Simulation summary

formula  space group  case  method  work function [eV]
(001) orthorhombic RhScSi$_{2}$ surface  Pnma  terminated by Sc over Si  r2SCAN  3.49
EuIn₂P₂  P6₃/mmc  (0001) face, In termination above P  r2SCAN+rVV10  4.29
(01$\bar{1}$2) rhombohedral In$_{3}$ZnRh$_{3}$ surface  R$\bar{3}$m  terminated by a half layer of RhZnIn over Rh$_{2}$In$_{2}$  r2SCAN  4.33
Ta4C3  R3m  (01-12) surface, ending in Ta over Ta and 2 C  r2SCAN  4.30
NbNi4Rh  F-43m  (100) surface, ending in half a plane of Rh over 2 Ni  r2SCAN  4.81
(001) orthorhombic Sn$_{4}$Ag$_{4}$Ho$_{3}$ surface  Immm  terminated by a half layer of Ho over 2 Ag  r2SCAN  3.69
(10$\bar{1}$1) hexagonal Ni$_{4}$CaB surface  P6/mmm  terminated by Ca over Ni  r2SCAN  3.01
(10$\bar{1}$0) trigonal CuPdBa$_{6}$ surface  P$\bar{3}$1c  terminated by a half layer of Ba$_{4}$Pd$_{2}$ over Ba$_{4}$Cu  r2SCAN  2.34